According to r2SCAN with HSE06 band edges, interstitial H (H_i) in hexagonal RbMgF3 has a zero-phonon line for hole capture in charge state -1 of 6.35 eV, a structural relaxation energy after a defect of charge -1 captures a hole of 2.72 eV, a mean phonon energy ħω for hole capture at q = -1 of 40 meV, a lower limit on the Huang–Rhys factor for hole capture by a center of charge -1 of 68.6, a ΔEb (classical, nonradiative hole capture, q = -1) of 1.22 eV and a photoluminescence peak energy for radiative recombination of a valence-band hole with the defect in charge state -1 of 3.64 eV.
According to r2SCAN, the (110) face of gamma′-TaCo3 (outermost layer half a layer of Co, subsurface TaCo) has a surface energy per unit area of 3.0 J/m2.
According to r2SCAN with HSE06 band edges, Al on Cu's site in Cu2AlBS4 (I-4) (site 2a at 0 0 0) (remark: further charges may be stable) has a zero-phonon line for hole capture in charge state 0 of 1.63 eV, a structural relaxation energy after a defect of charge 0 captures a hole of 0.57 eV, a mean phonon energy ħω for hole capture at q = 0 of 38 meV, a lower limit on the Huang–Rhys factor for hole capture by a center of charge 0 of 15.2, a ΔEb (classical, nonradiative hole capture, q = 0) of 0.48 eV and a photoluminescence peak energy for radiative recombination of a valence-band hole with the defect in charge state 0 of 1.05 eV.
At the r2SCAN level, the (110) face of HgF2 (Fm-3m) (outermost layer HgF2, subsurface HgF2) shows an isotropic part of the surface stress tensor (positive for tension) of 1.3 N/m.
At the r2SCAN with HSE06 band edges level, interstitial Ag (Ag_i) in AgCoO2 (P63/mmc) (growth conditions giving the lowest defect formation energy) (remark: further charges may be stable) shows a defect formation energy at the valence band maximum (q = +1) of 4.16 eV.
At the r2SCAN+rVV10 level, a neutral missing H atom (v_H) in NaOH (P21/m) (H-rich) (remark: Another defect let the crystal relax to a form that is 4 meV per atom lower, so the crystal is unstable at 0 K, and these numbers are for the undistorted form) shows a formation energy before geometry optimization of 2.78 eV and a total moment difference (final − initial) of 1 μ_B.
At the r2SCAN level, the (001) surface of SrCo2GeN (Cmcm) (ending in half a plane of SrGe over Co) shows a work function of 2.8 eV.
According to r2SCAN with HSE06 band edges, Zn vacancy in stannite CuZn2GaSe4 (I-42m) (in the growth that favours it most) (remark: further charges may be stable) has an E_form (EF at midgap) of 0.59 eV.
At the r2SCAN+rVV10 with HSE06 band edges level, a missing Se atom (v_Se) in Sn3TeSe8 (R-3m) (Wyckoff position 18h (0.16, 0.84, 0.08), at the chemical potential limit most favourable to the defect) (remark: further charges may be stable) shows an E_form (EF at midgap) of 0.98 eV.
According to r2SCAN with HSE06 band edges, a substitutional Cr impurity at the Cu site (Cr_Cu) in chalcopyrite CuAlSe2 has a number of unpaired electrons per defect of charge +1 of 4 and a number of unpaired electrons per defect of charge 0 of 5.
According to HSE06, La on Zr's site next to Mg on Zr's site in monoclinic ZrO2 (P21/c) has a net spin magnetic moment ms at defect charge -3 of 0 μ_B.
At the r2SCAN level, the (001) face of LaPd2Al2 (P4/nmm) (outermost layer La, subsurface Al and, on the other side, outermost layer Pd, subsurface 2 Al) shows a surface energy γ̄ (mean of top and bottom surfaces) of 1.42 J/m2 and a mean surface stress (fxx + fyy)/2 (tension positive) of 0.5 N/m.